Computed values

1. KBiZr2O6 (Pmm2), at 5 gigapascals: GGA-PBE longest distance from O to its first shell of neighbours 2.370 Å, change in volume -3.803 %
2. NbWO4 (Cmmm), under biaxial strain of +3% in the (001) plane, other dimensions fixed: GGA-PBE density of states within about 0.2 eV of the Fermi level 0.534 states/eV per atom, energy relative to the unstrained cell 38.40 meV/atom, mean in-plane stress, positive in tension 16.32 GPa